First-principles data

HSE06 gives the point defect Al_Zn (4-fold site) in Sr2Pt4Zn3Ga (space group C222) (substitution level 1/9) a substitutional energy of -0.8 eV. HSE06 predicts that the (110) Tl2Cu2GeTe4 surface (space group Fmm2) (16.5 Å thick layer) has an electron affinity χ of 4.3 eV. MS1 predicts that Ca3MgNb2N6 (space group P1) (remark: doubtful: this method may have relaxed the cell to another structure than the given one) has a calculated electronic band gap of 2.8 eV. HSE06 gives the (11-20) Be2Hf surface (space group P6/mmm) (5.6 Å thick layer) a calculated electronic band gap of 0.0 eV. PBEsol gives the (11-20) surface of IrCo2AgAl4 (space group R-3m) (4.2 Å film) a D(E) averaged from about 0.2 eV below to about 0.2 eV above EF of 0.775 states/eV per atom. HSE06 predicts that a (110) surface slab of K2Li2SnTe4 (film thickness ~9 Å, plane indexed on the ordered lattice) has a calculated minimum direct energy gap of 2.233 eV. HSE06 gives Sc2SbTe (space group P63/mmc) a calculated electronic band gap of 0.0 eV. r2SCAN gives the point defect Cd_Mg (next to 4 Pt and 4 Rh) in Mg3RhPt2 (space group P-3m1) (substitution level 1/24) a substitutional energy of 1.0 eV.